First-principles data

compound	system	method	remark	energy relative to the polar form [meV per 10-atom cell]
a CuInP2S6-type monolayer of AgLaP2S6	in a form with no polar shift, on the polar form's lattice	LDA	not checked against measurements	249.04